pristine RuAl(110), surface Ru atom (bonded to 6 Al and 4 Ru, and to S of the adsorbate; 0.1 Å above the adsorbate-free surface's top heavy atom; one of 2 alike) beside reacted COS (split into CO (on Ru) and S (on Al and Ru)), adsorbate coverage of 1.00 per nm² by r2SCAN+rVV10 (remark: other products may be lower) => Ru-Al bond length (min) 2.53 Å, max. Ru-Al bond distance 2.70 Å, min. Ru-Ru bond distance 2.88 Å, Ru-Ru bond length (max) 3.06 Å, Ru–S(ads) bond length 2.26 Å